{"compound": "Ba2PdSn6", "space_group": "P-3m1", "method": "DFT-PBEsol", "resistivity at 300 K of a square wire 8 nm wide, with spin-orbit coupling [μΩ cm]": 53.1}
{"compound": "KBi2", "space_group": "Fd-3m", "method": "DFT-PBEsol", "resistivity at 300 K of a square wire 8 nm wide, with spin-orbit coupling [μΩ cm]": 69.8}
{"compound": "TaIr₈", "space_group": "No. 139", "method": "DFT-PBEsol", "resistivity at 300 K of a square wire 8 nm wide, with spin-orbit coupling [μΩ cm]": 26.6}
{"compound": "CoPd₂Te₂", "space_group": "No. 72", "method": "DFT-PBEsol", "resistivity at 300 K of a square wire 8 nm wide, with spin-orbit coupling [μΩ cm]": 29.3}
{"compound": "TaV₂C", "space_group": "No. 63", "method": "DFT-PBEsol", "resistivity at 300 K of a square wire 8 nm wide, with spin-orbit coupling [μΩ cm]": 33.2}
{"compound": "TaMoSe₂S₂", "space_group": "No. 187", "method": "DFT-PBEsol", "resistivity at 300 K of a square wire 8 nm wide, with spin-orbit coupling [μΩ cm]": 152}